{"formula": "Sn₂CdMgRb₄", "sg": "C2/m", "xc": "r²SCAN", "volume per atom [Å³ per atom]": 42.5}
{"formula": "Mg2Pd2CuZn5", "sg": "P4/mbm", "xc": "r²SCAN", "interband ε2 at 0.5 eV": 107, "interband ε2 at 0.75 eV": 104, "interband ε2 at 1 eV": 62, "interband ε2 at 1.25 eV": 39, "interband ε2 at 1.5 eV": 24, "interband ε2 at 2 eV": 12}
{"formula": "ZnAgCsCl₄", "sg": "P2₁/m", "xc": "r2SCAN+rVV10", "electron effective mass along the b axis [m_e]": 0.41, "me* at 17° from a [m_e]": 0.42, "effective mass of electrons at an angle of 17° to the normal of the ab plane [m_e]": 0.47}
{"formula": "FeMnBr₄", "sg": "C2/m", "xc": "r2SCAN+U+rVV10", "shortest Fe–Br bond length [Å]": 2.64, "shortest Mn–Br bond length [Å]": 2.68}
{"formula": "NpK₅F₉", "sg": "Cmc2₁", "xc": "r2SCAN+U", "F 2p electron count per atom (filled states)": 5.7, "centre of gravity of the occupied F 2p states with respect to the top of the valence band [eV]": -3.02}
{"formula": "In₂MnO₅", "sg": "Pnma", "xc": "r2SCAN+U", "valence-band separation Ev1 − Ev2 within the VBM spin channel [eV]": 0.00}
{"formula": "ScLaGeO₅", "sg": "C2/c", "xc": "r2SCAN shifted to the HSE06 gap", "long-wavelength refractive index": 1.90, "high-frequency dielectric constant ε∞": 3.61, "n(589 nm)": 1.93, "long-wavelength birefringence": 0.088, "double refraction for 589 nm light": 0.093, "Abbe coefficient": 44}
{"formula": "La3Zn2Si2", "sg": "C2/m", "xc": "r²SCAN", "La 5d contribution to N(EF) in states per eV per La atom": 0.90, "La 4f contribution to N(EF) in states per eV per La atom": 0.10, "Zn 3d contribution to N(EF) in states per eV per Zn atom": 0.012, "Si 3p contribution to N(EF) in states per eV per Si atom": 0.24}